Calculated properties

When the band of the twist of NH2 bonded to Hf and Si (mixed with the wag of NH2 bonded to Hf and Si; the lower in wavenumber of 2 such; one mode per cell) at the reacting site after the step N-H* + HfCl4 → N-HfCl3* + HCl on NH$_2$-functionalized (101) face of α-cristobalite SiO$_2$ (4.9 groups/nm²) (simulation cell of 1.6 nm²) is calculated with r²SCAN+rVV10 (remark: not checked against measurements; one of several forms of this termination; the product may have lower forms), the out-of-plane IR intensity per cell is 48 km/mol.

We ran r²SCAN+rVV10 on the band of the scissor of BH2 bonded to two Ge (one mode per cell) at the reacting site after the step BH3(g) → BH2* + H* (at the two atoms of one dimer (bare Ge and bare Ge)) on clean (2 × 1) Si(001) surface (simulation cell of 2.4 nm²) (remark: not checked against measurements; this method's intensities are noisy on Si and Ge, and weak ones by twofold or more; the product may have lower forms) and found that its out-of-plane IR intensity per cell is 8.5 km/mol.